Simulation summary

r2SCAN with spin-orbit coupling gives RuSi4P4 (#1) a r2SCAN VBM valley splitting of 0.000 meV.
r2SCAN with spin-orbit coupling predicts that TaTl3Te4 (#217) has a r2SCAN VBM valley splitting of 0.000 meV.
r2SCAN with spin-orbit coupling predicts that LiScZr2Se6 (P-31m) has a r2SCAN VBM valley splitting of 0.000 meV.
r2SCAN with spin-orbit coupling gives ScLiTe2 (#166) a r2SCAN VBM valley splitting of 0.000 meV.